Simulation summary

## amorphous InGaZnO4 (a-InGaZnO4), O atom (bonded to 1 In, 1 Ga and 1 Zn; to 1 In, 1 Ga and 2 Zn without the defect; 2.65 Å from the defect) at interstitial H (charge -1; as a hydroxyl; nearest metals Zn at 2.6 Å, Ga at 2.7 Å, In at 2.7 Å, Zn at 2.8 Å and Ga at 2.8 Å)
LAK on r²SCAN geometries results
remark: such values missed their lab check; a learned potential made the glass; metals trap two of the electrons, and in HSE06 such forms are almost never as stable as charge +1
electric quadrupole coupling constant C_Q of the O-17 nucleus: 4.47 MHz